First-principles data

[DFT-r2SCAN] tetragonal Mn2Fe2N (P4/mmm): net magnetization = 2.48 Bohr magnetons per atom